Simulation summary

compound, space group, functional, result
Zr4C3N, R-3m, DFT-PBEsol, heat of formation -1.2 eV atom⁻¹
CaP, #189, DFT-HSE06, calculated smallest direct gap 1.74 eV